First-principles data

Sb(01-15) [R-3m]/CaAl4O7(11-1) [C2/c] by r²SCAN+rVV10 (remark: this method failed a lab check: work of separation) → ideal work of separation (W_sep) 0.389 J m⁻²